First-principles data

r2SCAN+SOC gives NaZn(OH)₃·3H₂O (P1̄, #2) a valence-band spin-splitting energy of 0.00 meV, a spin-splitting parameter α of the valence band of 0.00 eV Å, an energy separation of the spin-split conduction bands of 0.00 meV and a conduction-band spin-splitting coefficient α of 0.00 eV Å.
r2SCAN+SOC gives CeAs2O6F2 (P-3m1) a valence-band spin-splitting energy of 0.00 meV, a spin-splitting parameter α of the valence band of 0.00 eV Å, an energy separation of the spin-split conduction bands of 0.00 meV and a conduction-band spin-splitting coefficient α of 0.00 eV Å.
r2SCAN+SOC predicts that O12 S1 Si2 Ta2 (Cc, #9) has a valence-band spin-splitting energy of 0.00 meV and an energy separation of the spin-split conduction bands of 75 meV.
r2SCAN+SOC predicts that C₁₆H₃₈N₄O₄ (P1̄, #2) has a valence-band spin-splitting energy of 0.00 meV, a spin-splitting parameter α of the valence band of 0.00 eV Å, an energy separation of the spin-split conduction bands of 0.00 meV and a conduction-band spin-splitting coefficient α of 0.00 eV Å.
r2SCAN+SOC predicts that Cl3 F1 Pd1 Rb2 (Amm2, #38) has a valence-band spin-splitting energy of 8 meV and an energy separation of the spin-split conduction bands of 0.00 meV.
r2SCAN+SOC gives Ag5 Ge1 O4 (P2₁/c, #14) a valence-band spin-splitting energy of 0.00 meV, a spin-splitting parameter α of the valence band of 0.00 eV Å, an energy separation of the spin-split conduction bands of 0.00 meV and a conduction-band spin-splitting coefficient α of 0.00 eV Å.
r2SCAN+SOC gives Mg5P8 (C2/m) a valence-band spin-splitting energy of 0.00 meV, a spin-splitting parameter α of the valence band of 0.00 eV Å, an energy separation of the spin-split conduction bands of 0.00 meV and a conduction-band spin-splitting coefficient α of 0.00 eV Å.
r2SCAN+SOC gives Be3 Cd4 O12 Si3 Te1 (P4̄3n, #218) a valence-band spin-splitting energy of 0.00 meV and an energy separation of the spin-split conduction bands of 0.00 meV.
r2SCAN+SOC gives Ba6Sc2W3O18 (R-3m) a valence-band spin-splitting energy of 0.00 meV, a spin-splitting parameter α of the valence band of 0.00 eV Å, an energy separation of the spin-split conduction bands of 0.00 meV and a conduction-band spin-splitting coefficient α of 0.00 eV Å.
r2SCAN+SOC predicts that RbGaS2 (C2/c) has a valence-band spin-splitting energy of 0.00 meV, a spin-splitting parameter α of the valence band of 0.00 eV Å, an energy separation of the spin-split conduction bands of 0.00 meV and a conduction-band spin-splitting coefficient α of 0.00 eV Å.
r2SCAN+SOC gives Bi1 Ca1 O3 (P2₁/c, #14) a valence-band spin-splitting energy of 0.00 meV, a spin-splitting parameter α of the valence band of 0.00 eV Å, an energy separation of the spin-split conduction bands of 0.00 meV and a conduction-band spin-splitting coefficient α of 0.00 eV Å.
r2SCAN+SOC predicts that Cl6 Ge1 Li2 Pb1 (R3, #146) has a valence-band spin-splitting energy of 15 meV, a spin-splitting parameter α of the valence band of 0.09 eV Å, an energy separation of the spin-split conduction bands of 210 meV and a conduction-band spin-splitting coefficient α of 0.79 eV Å.